- cyclo-CH2CH2CH2CHCH adsorbed on Mo(321): detailed balance with unit sticking on rev-vdW-DF2 (remark: this method missed its lab check on binding energies) log10 of the desorption rate constant in s⁻¹ (200 °C) -2.4, log10 of the desorption rate constant in s⁻¹ (300 °C) 1.0, log10 of the desorption rate constant in s⁻¹ (400 °C) 3.4